Simulation summary

compound	symmetry	theory	result
CsCd4As3	R-3m	r2SCAN+rVV10	real part of the dielectric constant at a wavelength of 633 nm 8.9; dielectric loss factor ε″ at 633 nm wavelength 7.8
CsRbGeTe3	C2/m	r2SCAN+rVV10	E_above_hull 23 meV atom⁻¹; atomisation energy per atom 2.97 eV per atom; mass per unit volume 4.38 g/cm3; formation energy with SOC -0.775 eV per atom